DFT results

* amorphous SiO2 with 4.1 Si-CH3 per nm², surface C atom (bonded to 3 H, and to C of the adsorbate; 1.1 Å above the adsorbate-free surface's top heavy atom) beside reacted HCOOH (turned into C2H5O2 (with CH3 from the slab, on Si)), coverage 0.69 per nm²: r2SCAN ΔSCF on r2SCAN+rVV10 geometries (remark: its lab check passed, but had no case like this; one small patch, and a learned potential made the glass; other products may be lower) C 1s core-electron binding energy (CEBE) from the adsorbate-free substrate's vacuum level on a scale anchored to one measured line 290.33 eV
* bare RuAl(110), C atom (in C14H17Ru; bonded to 3 H and C; one of 2 alike) of reacted Ru(EtCp)2 (split into C14H17Ru (on Al and Ru) and H (on Ru)), coverage 1.00 per nm²: PBEsol ΔSCF on r2SCAN+rVV10 geometries (remark: its lab check passed, but had no case like this; other products may be lower; the hole is probably overscreened in this small cell) C 1s XPS peak position on a Fermi-referenced binding-energy scale calibrated with one measured line 285.10 eV
* amorphous Al2O3 with 7.2 OH per nm², C atom (bonded to 2 H, C and Si) of intact adsorbed Si(nPr)Cl3, coverage 0.90 per nm²: HSE06 ΔSCF on r2SCAN+rVV10 geometries (remark: its lab check passed, but had no case like this; one small patch, and a learned potential made the glass; the surface is metastable, as it has a lower form; at best metastable, as a reacted form is lower; a bond of the surface opens) C 1s core-electron binding energy (CEBE) from the adsorbate-free substrate's vacuum level on a scale anchored to one measured line 289.34 eV
* bare Cu(111) surface, C atom (bonded to 3 H and C; 2.9 Å above the adsorbate-free surface's top heavy atom) of intact adsorbed AlEt3, surface coverage 1.14 nm⁻²: RPBE ΔSCF on r2SCAN+rVV10 geometries (remark: its lab check passed, but had no case like this) C 1s XPS peak position on a Fermi-referenced binding-energy scale calibrated with one measured line 284.30 eV
* a-HfO₂ functionalized with OH at 6.7 groups/nm², C atom (bonded to H and 2 C; one of 4 alike) of intact adsorbed benzotriazole, surface coverage 0.84 nm⁻²: HSE06 ΔSCF on r2SCAN+rVV10 geometries (remark: its lab check passed, but had no case like this; one small patch, and a learned potential made the glass) C 1s core-electron binding energy (CEBE) from the adsorbate-free substrate's vacuum level on a scale anchored to one measured line 289.91 eV
* gaseous tetrakis(ethylmethylamido)zirconium (Zr(NEtMe)4), C atom (bonded to 3 H and C; one of 4 alike), isolated molecule: PBEsol ΔSCF on r2SCAN+rVV10 geometries (remark: its lab check passed, but lacked some of these elements) C 1s BE (vs. E_vac, one-point calibration to experiment) 290.08 eV, ΔE_B(C 1s) relative to C bound to 4 H in CH₄(g) -0.76 eV
* bare Ru(0001) surface, C atom (bonded to H and 2 C, and to Ru of the surface) of intact adsorbed acetylacetone (enol), surface coverage 0.99 nm⁻²: r2SCAN ΔSCF on r2SCAN+rVV10 geometries (remark: its lab check passed, but had no case like this) C 1s XPS peak position on a Fermi-referenced binding-energy scale calibrated with one measured line 284.42 eV
* O-covered Mo(110) (0.50 ML, threefold sites, 2×1), C atom (bonded to 3 H and Si; one of 3 alike) of intact adsorbed SiMe3Cl, surface coverage 0.89 nm⁻²: PBEsol ΔSCF on r2SCAN+rVV10 geometries (remark: its lab check passed, but had no case like this; at best metastable, as a reacted form is lower; the hole is probably overscreened in this small cell) C 1s XPS peak position on a Fermi-referenced binding-energy scale calibrated with one measured line 284.37 eV
* Cl-terminated Si(100)-(2×1) (one Cl per dimer atom), C atom (bonded to 2 H, N and C) of intact adsorbed BuNH2, surface coverage 0.85 nm⁻²: PBEsol ΔSCF on r2SCAN+rVV10 geometries C 1s core-electron binding energy (CEBE) from the adsorbate-free substrate's vacuum level on a scale anchored to one measured line 291.51 eV
* bare Ir(111) surface, C atom (bonded to 2 H and 2 C; C-C 1.52 Å) of intact adsorbed BuSH, surface coverage 0.98 nm⁻²: PBEsol ΔSCF on r2SCAN+rVV10 geometries (remark: its lab check passed, but had no case like this) C 1s XPS peak position on a Fermi-referenced binding-energy scale calibrated with one measured line 284.35 eV
* bare W(110) surface, C atom (bonded to H, 2 C and Ru; one of 3 alike) of intact adsorbed (2,4-dimethylpentadienyl)(ethylcyclopentadienyl)ruthenium, surface coverage 0.88 nm⁻²: PBEsol ΔSCF on r2SCAN+rVV10 geometries (remark: its lab check passed, but had no case like this; partly dissociated, with a bond stretched by over 18%) C 1s XPS peak position on a Fermi-referenced binding-energy scale calibrated with one measured line 284.75 eV
* clean TiN(100), C atom (in C5H2F5O2; bonded to 2 C and O; one of 2 alike) of reacted hexafluoroacetylacetone (enol) (split into C5H2F5O2 (on Ti) and F (on Ti)), surface coverage 0.86 nm⁻²: RPBE ΔSCF on r2SCAN+rVV10 geometries (remark: its lab check passed, but had no case like this; other products may be lower) C 1s XPS peak position on a Fermi-referenced binding-energy scale calibrated with one measured line 286.87 eV